compound & space group & case & theory & remark & result \\
\hline
InAlTe₃ & Cc & Cd at the Al position, site fraction 1/6 & HSE06 & - & calculated largest eigenvalue gap in the neighborhood of the Fermi level 0.963 eV; calculated ε(lowest unoccupied) − ε(highest occupied) 0.523 eV; total magnetic moment per cell 1 Bohr magnetons; highest spin moment of any atom 0.351 Bohr magnetons \\
CoSn2 & I4/mcm & Cu substituting for Co, 1 in 8 & HSE06 & - & DOS within ~0.4 eV of E_F 0.347 states/eV per atom \\
Zn5SeTe4 & Cm & (010) surface, 6.4 Å film & r²SCAN & - & ionisation energy 5.54 eV \\
Mg₂Au₃Ag₃ & Immm & - & mBEEF & - & DOS within ~0.2 eV of E_F 0.279 states/eV per atom \\
In₃AsSSe₂ & Pmn2₁ & - & r²SCAN & - & V/N 29.3 Å³ per atom \\
Ti₃FeCoIr & I4/mmm & - & PBEsol & - & DOS within ~0.4 eV of E_F 0.794 states/eV per atom; spin polarisation of the electronic states near the Fermi level 25.31 %; highest spin moment of any atom 1.120 Bohr magnetons; mixing energy relative to Ti₃FeIr₂ and Ti₃FeCo₂ in the P4/mmm structure -16.01 meV atom⁻¹ \\
At₂Br & - & 2D form & HSE06 & doubtful: the cell may not be fully relaxed & E_vac − E_CBM 4.44 eV \\
Sn₄S₃Se₅ & P3m1 & As at the Se position (site 2 of 5), site fraction 1/15 & r2SCAN+D3(BJ) & doubtful & substitutional energy 1.82 eV \\